Simulation summary

We ran r2SCAN on Li$_2$Sr$_2$BrCl$_5$ (space group P1) (using the Li$_2$Ca$_2$BrCl$_5$ cell parameters) and found that its lowest optical phonon at the zone centre (negative if imaginary) is 70.87 cm⁻¹.

When MgCaO$_2$ (space group R$\bar{3}$m) is calculated with r²SCAN+D3(BJ), the lowest optical phonon at the zone centre (negative if imaginary) is 218.4 cm⁻¹, the mean electronic relative permittivity is 3.383, the long-wavelength refractive index (mean over directions) is 1.839 and the birefringence (extraordinary less ordinary index) is -0.001.

We ran PBEsol on NiAs-type ScTe (uniaxial strain ∥ [1$\bar{1}$00]: +2%) and found that its lowest optical phonon at the zone centre (negative if imaginary) is 119.4 cm⁻¹.

When RuAu3 (space group Cmmm) is calculated with HSE06, the lowest optical phonon at the zone centre (negative if imaginary) is 42.46 cm⁻¹.

When ZrTaSi (space group I4/mmm) is calculated with PET-MAD-S 1.6 (machine-learned potential), the lowest optical phonon at the zone centre (negative if imaginary) is 132.4 cm⁻¹.

We ran vdW-DF2 on L12 Fe$_3$Ga ((001) biaxial strain, ε = +2%) and found that its lowest optical phonon at the zone centre (negative if imaginary) is 147.4 cm⁻¹.

We ran PBEsol on PdAl$_2$ (space group Fm$\bar{3}$m) (+3.6% (001) biaxial strain, out-of-plane dimension fixed) and found that its lowest optical phonon at the zone centre (negative if imaginary) is 205.8 cm⁻¹.

We ran BEEF-vdW on A15 V$_3$Al (remark: doubtful) and found that its lowest optical phonon at the zone centre (negative if imaginary) is 77.39 cm⁻¹.